SnS-type monolayer of SiGeS2 (Si and S above, Ge and S below), in a form that is relaxed from a start with the two planes slid opposite ways, and the metals close together between the chalcogens, on the polar form's lattice; r2SCAN meta-GGA (remark: not checked against measurements; the gap closes away from the polar form, so it's sensitive to the k-mesh); energy difference ΔE relative to the polar phase: -144.49 meV per 4-atom cell
1L SnSiSeTe (SnS-type, top Si/Te, bottom Sn/Se), zigzag-polarized form, at the polar phase's lattice; GGA-PBEsol (remark: not checked against measurements; the gap closes, so it's sensitive to the k-mesh); energy difference ΔE relative to the polar phase: 8.97 meV per 4-atom cell
SnS-type SnSe monolayer, at +4% biaxial strain, in a form that is relaxed from a start with the two planes slid opposite ways, and the metals close together between the chalcogens, on the polar form's lattice; GGA-PBEsol (remark: not checked against measurements); energy difference ΔE relative to the polar phase: 278.24 meV per 4-atom cell
SnS-type PbSe monolayer, undistorted form, cell fixed to the polar phase; GGA-PBEsol (remark: not checked against measurements; it has no polar well); energy difference ΔE relative to the polar phase: 0.00 meV per 4-atom cell
1L SnSiSSe (SnS-type, top Si/Se, bottom Sn/S), in a form that is relaxed from a start with the two planes slid opposite ways, and the metals close together between the chalcogens, on the polar form's lattice; DFT-LDA (remark: not checked against measurements); energy difference ΔE relative to the polar phase: -57.03 meV per 4-atom cell
SnS-type PbTe monolayer, undistorted form, cell fixed to the polar phase; r2SCAN meta-GGA (remark: not checked against measurements; it has no polar well); energy difference ΔE relative to the polar phase: 0.00 meV per 4-atom cell